Within GGA-PBEsol, a slab cut parallel to the (010) plane of Fe2Co (approx. thickness: 8 Å, orientation: {110} (parent cubic basis), substitution: Cu for outermost Fe) is found to have a work function Φ of 4.83 eV. Within GGA-PBE, a slab cut parallel to the (0001) plane of RhPd2 (thickness ≈ 14 Å, indexed as {111} in the underlying cubic cell) is found to have a work function Φ of 5.08 eV. Within DFT-LDA, a WC-type VN(11-20) slab (5.4 Å thin film) is found to have a work function Φ of 4.45 eV. Experiment gives VN (Fm-3m) a work function of 2.75 eV (thermionic emission). a monoclinic Nb6C5(110) slab (13.5 Å thin film) was studied in GGA-PBEsol, where its work function Φ equals 3.36 eV. Within GGA-PBE, the (110) surface of GeNiSi (F-43m) (9.8 Å film) is found to have a work function Φ of 4.53 eV. Within GGA-PBEsol, a ZrNbP(001) slab (Pnma) (16.5 Å thin film) is found to have a work function Φ of 4.01 eV. Within GGA-PBEsol, a slab cut parallel to the (001) plane of TiAu2 (~13 Å thick) is found to have a work function Φ of 5.26 eV. a TaW2(010) slab (Fmmm) (11.5 Å thin film) was studied in GGA-PBEsol, where its work function Φ equals 4.86 eV.